Compound, Symmetry, Case, Theory, Remark, ⁹¹Zr anisotropic hyperfine coupling constant b (A∥ = a + 2b) [MHz]
monoclinic ZrO2, P21/c, "N on O's site next to Ti on Zr's site, charge +2, spin 1/2, on the O site with 3 Zr at a mean 2.09 Å, about C1 symmetry, nucleus: Zr with 6 O at 2.05 to 2.27 Å and 1 N at 2.37 Å, 2.37 Å from the atom with the most spin", r²SCAN on HSE06 geometries, hardly checked against measurements for such a metal; the isotropic part lacks core polarization; in a test radical the isotropic part was over 25% off the all-electron value, 0.44